## Ni2RhPt3 in P4/mmm
r²SCAN results
formation energy: -0.10 eV atom⁻¹

## C₉H₁₆N₂O₆ in Cc, #9
r²SCAN+rVV10 results
formation energy: -0.51 eV atom⁻¹

## HgCd₂NpO₆ in R3, #146
r²SCAN results
formation energy: -1.76 eV atom⁻¹

## Y₅Ru₄Pt in P4/mmm, #123
r²SCAN results
formation energy: -0.52 eV atom⁻¹

## NiCu₅Au₆ in Immm, #71
r²SCAN results
formation energy: -0.03 eV atom⁻¹

## Nb₉PdAs₇ in P-6, #174
r²SCAN results
formation energy: -0.69 eV atom⁻¹

## ordered CaGa₀.₅Al₁.₅ in R-3m, #166
r²SCAN results
formation energy: -0.40 eV atom⁻¹

## Pd₅In₆ in Immm, #71
r²SCAN results
formation energy: -0.54 eV atom⁻¹

## Cs₂KThAt₆ in P4/mmm, #123
r²SCAN+rVV10 results
formation energy: -1.22 eV atom⁻¹

## LaScZn₁₇ in R3m, #160
r²SCAN results
formation energy: -0.24 eV atom⁻¹

## Rb₂AgCaF₆ in P4/mmm, #123
r²SCAN results
formation energy: -2.88 eV atom⁻¹

## low-temperature LiGaSi₂O₆ clinopyroxene
r²SCAN results
formation energy: -2.71 eV atom⁻¹

## Na₂CeCl₆ in R-3, #148
r²SCAN+rVV10 results
formation energy: -2.22 eV atom⁻¹

## Ta₂NiSi in Amm2, #38
r²SCAN results
formation energy: -0.52 eV atom⁻¹

## RhNb₃Te₆ in P6₃22, #182
r²SCAN results
formation energy: -0.49 eV atom⁻¹

## Ba₃La₃ScSe₈ in R-3m, #166
r²SCAN+rVV10 results
formation energy: -2.24 eV atom⁻¹

## C6H16ClN in P31c
r²SCAN+rVV10 results
formation energy: -0.26 eV atom⁻¹

## Li₄FeO(PO₄)₂ in C2/m, #12
r²SCAN+U results
formation energy: -2.35 eV atom⁻¹

## Lu₅Os₂O₁₂ in C2/m, #12
r²SCAN results
formation energy: -2.94 eV atom⁻¹

## C₁₈H₁₄O in P-1, #2
r²SCAN+rVV10 results
formation energy: -0.05 eV atom⁻¹

## Mn₂Co₂NiRhAl₂ in P-4m2, #115
r²SCAN results
formation energy: -0.54 eV atom⁻¹

## Rb2Li2PaSe4 in C2/m
r²SCAN+rVV10 results
formation energy: -1.59 eV atom⁻¹

## RbK₂Au₃P₂ in R-3m, #166
r²SCAN+rVV10 results
formation energy: -0.56 eV atom⁻¹

## K3(CO3)F in R-3c
r²SCAN results
formation energy: -2.17 eV atom⁻¹